## tetragonal Si₁₁Sn₃ (I-4m2), neutral point defect Si_Sn (site 1 of 2), 28-atom simulation cell, Sn-rich chemical potentials
hybrid DFT (HSE06) results
remark: doubtful: it includes the strain energy of another functional's geometry
ΔE_f: -0.5 eV